We ran r²SCAN on an extra O atom in amorphous W2C (mean over cells) (remark: not checked against measurements; an unconverged hop may be higher; a learned potential made the glass) and found that its zero-point correction to the activation energy of permeation (from triplet O2 gas) is 0.03 eV and its zero-point correction to the activation energy of diffusion is -0.02 eV.